First-principles data

Compound & Symmetry & Case & Functional & Remark & Result \\
\hline
NiMo & R-3m & lattice parameters set to MoCu values & DFT-PBEsol & - & DOS within ~0.2 eV of EF 1.287 states/eV per atom; mean Fermi speed 4.065 10⁵ m/s; largest on-site spin moment 0.000 μ_B \\
PbHgO3 & R32 & biaxially strained by +1% in the (0001) plane & DFT-PBE & doubtful & DOS within ~0.2 eV of EF 0.143 states/eV per atom \\
NiAs-type molybdenum mononitride & P63/mmc & - & r2SCAN+rVV10 & - & DOS within ~0.2 eV of EF 0.444 states/eV per atom; mean Fermi speed 7.416 10⁵ m/s \\
GaLi2 & Cmcm & biaxially strained by +1.5% in the (010) plane & DFT-r2SCAN & - & DOS within ~0.2 eV of EF 0.215 states/eV per atom; ΔE vs. the undeformed cell 1.172 meV per atom; half-trace of the in-plane stress tensor (compression negative) 1.191 GPa \\
CsCl-type MoTa & - & - & DFT-PBEsol & - & DOS within ~0.2 eV of EF 0.603 states/eV per atom; mean Fermi speed 7.910 10⁵ m/s \\
NiHfSi4 & R-3m & - & DFT (LDA) & - & DOS within ~0.2 eV of EF 0.329 states/eV per atom \\
Hf3Ag & Pm-3m & - & DFT-PBEsol & - & DOS within ~0.2 eV of EF 1.408 states/eV per atom \\
SnCuO2 & P4mm & - & LDA (VWN) & - & DOS within ~0.2 eV of EF 0.409 states/eV per atom; mean Fermi speed 3.376 10⁵ m/s \\